First-principles data

A zinc substitutional on carbon in zincblende SiC (charge +1, 3 unpaired electrons, no free-carrier scattering, 1e20 defects/cm³) was studied in PBEsol (partly with r2SCAN force constants) + T-matrix and Boltzmann transport (remark: the same calculation in r2SCAN missed its lab check on dopants that give free carriers; the defect's scattering is probably a little low; leaves out scattering by the defect's spin or reorientation; from a small supercell, whose images affect the defect strongly), where its average rate of phonon scattering by defects at 2 THz equals 0.87 ns⁻¹, its average rate of phonon scattering by defects at 3 THz equals 18 ns⁻¹, its average rate of phonon scattering by defects at 4 THz equals 490 ns⁻¹, its average rate of phonon scattering by defects at 6 THz equals 56 ns⁻¹, its average rate of phonon scattering by defects at 8 THz equals 130 ns⁻¹ and its average rate of phonon scattering by defects at 12 THz equals 140 ns⁻¹.

Zr5Ge3 (space group P63/mcm) (r2SCAN structure) was studied in LAK, where its ballistic-limit conductance per cross-sectional area, current crossing the (0001) plane equals 0.347 ×10¹⁵ S/m², its ballistic-limit conductance per cross-sectional area, current crossing the (10-10) plane equals 0.231 ×10¹⁵ S/m², its ballistic-limit conductance per cross-sectional area, current crossing the (11-20) plane equals 0.234 ×10¹⁵ S/m² and its ballistic-limit conductance per cross-sectional area, current crossing the (10-11) plane equals 0.321 ×10¹⁵ S/m².